With r2SCAN+U and HSE06, we obtain for 3R-CuCrO<sub>2</sub> a static dielectric constant κ of 8.5.

Calculations on conduction-band electrons in Sb<sub>3</sub>SeS<sub>3</sub> (space group P-1, #2) with r2SCAN + spin-orbit coupling (remark: The undoped crystal's own electrons and holes change the coefficient by 10 μV/K or more up to 10²¹ per cm³ at 300 K, up to 10²¹ at 600 K and up to 10²¹ at 900 K, and the second set's often at heavier doping and lower temperature too. Those values, of which some even have their sign reversed, hang on the overlap, and on giving electrons and holes the same relaxation time. r2SCAN can close a real gap. HSE06 gives these bands no gap) yield a thermopower at room temperature for a doping level of 1e+18 cm⁻³ of -1 μV/K, a thermopower at room temperature for a doping level of 1e+19 cm⁻³ of -1 μV/K, a thermopower at room temperature for a doping level of 1e+20 cm⁻³ of 0 μV/K and a thermopower at room temperature for a doping level of 1e+21 cm⁻³ of 0 μV/K.

Calculations on Sn(SeO<sub>3</sub>)<sub>2</sub> (space group P2<sub>1</sub>/c, #14) with r2SCAN meta-GGA yield a phonon-induced slope of E<sub>g</sub>(T) at room temperature without thermal expansion of -1.18 meV/K, a band gap ZPR at fixed lattice parameters of -538 meV and a fixed-lattice el-ph ΔE<sub>g</sub>(300 K) including ZPR of -781 meV.

Calculations on SrAsS<sub>3</sub> (space group P2<sub>1</sub>/c, #14) with r2SCAN and r2SCAN+rVV10 yield a static dielectric constant κ of 9.1.

Calculations on electrons in cubic Na3PSe4 (space group I-43m) with HSE06 + spin-orbit coupling yield a thermopower at 600 K for a doping level of 1e+18 cm⁻³ of -496 μV/K, a thermopower at 600 K for a doping level of 1e+19 cm⁻³ of -300 μV/K and a thermopower at 600 K for a doping level of 1e+20 cm⁻³ of -126 μV/K.

Calculations on CaAl9ZrO15(BO3) (space group P63/m) (at 600 K) with r2SCAN meta-GGA yield a 50% thermal conductivity accumulation frequency of 112 cm-1 and a 90% thermal conductivity accumulation frequency of 396 cm-1.

Calculations on p-type carriers in HoAl<sub>3</sub>(BO<sub>3</sub>)<sub>4</sub> (space group R32, #155) with HSE06 hybrid DFT (remark: The holes are so heavy that they may hop rather than move in bands, which the calculation assumes) yield a thermopower at 600 K for a doping level of 1e+18 cm⁻³ of 926 μV/K, a thermopower at 600 K for a doping level of 1e+19 cm⁻³ of 728 μV/K, a thermopower at 600 K for a doping level of 1e+20 cm⁻³ of 530 μV/K and a thermopower at 600 K for a doping level of 1e+21 cm⁻³ of 335 μV/K.

With r2SCAN meta-GGA, we obtain for RhAsSe (space group P2<sub>1</sub>3, #198) (remark: signs depend on the cell's orientation) a piezoelectric charge coefficient d14 of 2.1 pC/N.

Calculations on ZrCuGe<sub>2</sub> (space group P4/nmm, #129) with r2SCAN meta-GGA yield an average linear thermal expansion coefficient at 1000 K of 11.8 ppm/°C.

Calculations on conduction-band electrons in rosiaite (PbSb<sub>2</sub>O<sub>6</sub>) with r2SCAN + spin-orbit coupling yield a thermopower at 600 K for a doping level of 1e+18 cm⁻³ of -473 μV/K, a thermopower at 600 K for a doping level of 1e+19 cm⁻³ of -279 μV/K and a thermopower at 600 K for a doping level of 1e+20 cm⁻³ of -112 μV/K.

With r2SCAN meta-GGA, we obtain for NaBrO3 (space group P213) a largest component of the Pockels tensor of 1.35 pm/V, a maximum electro-optic figure of merit n³r of 5.88 pm/V, a maximum electro-optic figure of merit n³r/ε (ε along the field) of 1.01 pm/V and a refractive index n of 1.634. Experimentally, NaBrO3 (P213) has a refractive index of 1.6268 (cubic, single crystal, at 492 nm).

With r2SCAN+rVV10, we obtain for Sr<sub>4</sub>GeP<sub>4</sub> (space group P-43n, #218) (remark: without LO-TO splitting) a highest optical phonon frequency at Γ of 349 cm-1.

With r2SCAN meta-GGA, we obtain for LaYZn2As2O2 (space group P4mm) a ΔH<sub>f</sub> of -2.05 eV atom⁻¹.

With r2SCAN meta-GGA, we obtain for Ca<sub>2</sub>Si<sub>5</sub>N<sub>8</sub> (space group Cc, #9) (remark: signs depend on the cell's orientation) an electrooptic constant r<sub>13</sub> of -0.58 pm/V, an electrooptic constant r<sub>23</sub> of -0.46 pm/V, an electrooptic constant r<sub>33</sub> of -0.41 pm/V, an electrooptic constant r<sub>42</sub> of -0.23 pm/V, an electrooptic constant r<sub>62</sub> of 0.18 pm/V and an electrooptic constant r<sub>11</sub> of -0.16 pm/V.

Calculations on Ag<sub>2</sub>BeSiS<sub>4</sub> (space group I-4, #82) with r2SCAN meta-GGA yield a position of the strongest Raman peak of 399 cm-1, a Raman peak area percent (strongest line) of 37, a scattering efficiency of the strongest Raman line of 690 ×10⁻⁹ per cm per sr, a Raman scattering efficiency dS/dΩ summed over all modes of 1900 ×10⁻⁹ per cm per sr and an isotropic average of the electronic dielectric tensor of 5.86.

Calculations on TiNiSi-type YPdAl with r2SCAN meta-GGA yield a superconducting energy gap of 0.019 meV, a London penetration depth λ<sub>L</sub> of 66 nm, a coherence length ξ of 3600 nm, a renormalized Sommerfeld coefficient γ<sub>0</sub>(1 + λ<sub>ep</sub>) of 4.4 mJ/(K² mol of formula units), a DOS at E<sub>F</sub> summed over both spin channels of 0.45 per eV per atom and a plasma frequency of 3.5 eV.

Calculations on electrons in RbSbO2 (space group C2/c) with r2SCAN + spin-orbit coupling yield a thermopower at 600 K for a doping level of 1e+18 cm⁻³ of -584 μV/K, a thermopower at 600 K for a doping level of 1e+19 cm⁻³ of -386 μV/K, a thermopower at 600 K for a doping level of 1e+20 cm⁻³ of -196 μV/K and a thermopower at 600 K for a doping level of 1e+21 cm⁻³ of -60 μV/K.

With DFT (PBEsol), we obtain for CrPt<sub>8</sub> (space group I4/mmm, #139) a majority-spin plasma energy of 4.5 eV, a majority-spin electronic density of states N_↑(E<sub>F</sub>) of 1.07 per eV per atom, a λ<sub>ep</sub> for majority-spin carriers of 0.55, a spin-resolved λ<sub>tr</sub> for the majority channel of 0.58, an ω<sub>p</sub> for minority-spin electrons of 4.3 eV and a minority-spin DOS at E<sub>F</sub> of 0.49 per eV per atom.

With r2SCAN meta-GGA, we obtain for Ba<sub>4</sub>Ir<sub>3</sub>NbO<sub>12</sub> (space group R-3m, #166) an rms vibrational amplitude of barium along a single axis at T = 0 K of 0.037 Å, an rms vibrational amplitude of iridium along a single axis at T = 0 K of 0.025 Å, an rms vibrational amplitude of niobium along a single axis at T = 0 K of 0.030 Å and an rms vibrational amplitude of oxygen along a single axis at T = 0 K of 0.057 Å.

Calculations on the B 1s XPS peak of Cu<sub>3</sub>B<sub>7</sub>O<sub>13</sub>Cl (space group F-43c, #219) (reference: ZrB2, in space group 191) with r2SCAN meta-GGA yield a binding energy with respect to the top of the valence band of 190.44 eV, a core-electron binding energy shift (ΔCEBE) of 2.54 eV, an initial-state contribution to the core-level shift of -0.13 eV and a core-hole screening contribution to the binding energy shift of 2.66 eV.

With r2SCAN meta-GGA, we obtain for CuInS2 (space group Pna21) (at 300 K) a phononic part of the thermal conductivity of 8.1 W m-1 K-1, an isotopically pure lattice thermal conductivity of 8.2 W m-1 K-1, a lattice thermal conductivity of a polycrystal with 100 nm grains of 3.4 W m-1 K-1, a thermal diffusivity due to phonons of 4.5 mm²/s, a C<sub>V</sub> per unit volume of 1.79 MJ/(m³ K) and a heat-capacity-weighted anharmonic linewidth (% of frequency) of 1.8. When CuInS2 (chalcopyrite, I-42d) is measured, the thermal conductivity is 0.037 W/(cm K).

With r2SCAN and r2SCAN+rVV10, we obtain for Sr<sub>2</sub>MgSb<sub>2</sub> (space group Cmc2<sub>1</sub>, #36) a n<sub>a</sub> of 2.928, an index of refraction for b-polarized light of 2.861 and a refractive index for polarisation parallel to the c-axis of 2.875.

Calculations on Al<sub>4</sub>As<sub>2</sub>O<sub>9</sub> (space group Pbam, #55) (at 300 K) with r2SCAN meta-GGA yield an a-axis phonon thermal conductivity κ<sub>ph</sub> of 14 W m-1 K-1, a lattice contribution to the b-axis thermal conductivity of 16 W m-1 K-1 and a κ<sub>ph</sub> ∥ c of 22 W m-1 K-1.

With r2SCAN+rVV10, we obtain for Sn<sub>3</sub>Te<sub>2</sub>S (space group Immm, #71) (remark: has imaginary modes) a softest phonon mode frequency (negative if unstable) of -117 cm-1.